DFT results

compound; case; theory; work function with the adsorbate [eV]
adsorbate-free Ru(0001); intact adsorbed benzene, at a coverage of 0.99/nm²; r2SCAN on r2SCAN+rVV10 geometries; 4.04